Calculated properties

We ran HSE06 on TaNb2Au6Ga3 (space group Cmmm) and found that its density of states within about 0.4 eV of the Fermi energy is 0.388 states/eV per atom, its highest Γ-point phonon frequency of the simulation cell is 202.2 cm-1 and its alloy formation enthalpy from the P4/mmm parent compounds NbAu2Ga and TaAu2Ga is -1.272 meV/atom.

When BaSrAu4Ag2Zn4 (space group C2/m, No. 12) (at 6 GPa) is calculated with PET-OMAD-S (machine-learned potential), the wavenumber of the lowest-lying optical phonon at the Brillouin zone centre (negative if imaginary) is 35.91 cm-1.

We ran PET-OMat-S (machine-learned potential) on Ge4C (space group R3m, No. 160) (+1% biaxial strain in the (0001) plane) and found that its wavenumber of the lowest-lying optical phonon at the Brillouin zone centre (negative if imaginary) is 48.79 cm-1.

We ran evGW0@PBEsol on CsInO2 (space group R-3m, No. 166) (on the lattice of RbInO2) and found that its computed min. direct gap is 4.017 eV.